Q: What does HSE12+SOC give for the (001) surface of Y2PbTe4 (C2/m) (20.4 Å film)?
A: The computed smallest direct gap is 1.114 eV.

Task: estimate the hybrid DFT (HSE06) result for Sr3CaPd4Cu2Ge6 (Cm).
Answer: volume 20.9 Å³ per atom

Task: estimate the hybrid DFT (HSE06) result for Fr₂ScAgCl₆ (Fm3̄m).
Answer: longitudinal speed of sound in a polycrystal 2.838 km/s, transverse speed of sound in a polycrystal 1.369 km/s and elastic Debye temperature 147.6 K

Q: What does MS-PBEl give for a neutral Sn vacancy (next to 6 Mg and 6 Sn) in MgSn2 (R32) (24-atom cell, Sn-rich) (remark: doubtful: it includes the strain energy of another functional's geometry)?
A: The formation energy is 0.56 eV.

Q: What does DFT (r2SCAN) give for Sr₂Bi₂O₂S₃ (C2/m)?
A: The volume is 22.9 Å³ per atom.

Q: What does SevenNet-l3i5 (machine-learned potential) give for Be substituting for Fe in CoFe (Pm-3m) (1 in 16)?
A: The substitution energy is -1.17 eV.

Q: What does DFT-PBEsol give for Ca substituting for Au in Au (Fm-3m) (3.7% Ca)?
A: The lattice constant a is 4.100 Å, the mean distance from the doped site to its 12 nearest neighbours is 2.912 Å and the change in volume per atom is 1.358 %.

Task: estimate the HISS result for the (100) surface of ScTe₂ (Immm) (slab thickness = 11.7 Å).
Answer: work function 5.19 eV

Task: estimate the DFT (LDA) result for CaLaSe₂ (I4₁/amd) (remark: doubtful: it includes the strain energy of another functional's geometry).
Answer: formation energy -2.02 eV per atom

Q: What does hybrid DFT (HSE06) give for the (100) surface of MgHg₂SSe₂ (Cmc2₁) (slab thickness = 12.7 Å)?
A: The computed band gap is 2.01 eV.

Task: estimate the rVV10 result for a neutral O interstitial in Zr2SnPtSe8 (P3m1) (36-atom cell).
Answer: density of states within about 0.4 eV of the Fermi level 0.165 states/eV per atom

Q: What does DFT (r2SCAN) give for a two-dimensional (2D) nanosheet of kermesite (Sb₂OS₂) (P1̄) (1-layer slab)?
A: The electron affinity is 3.31 eV.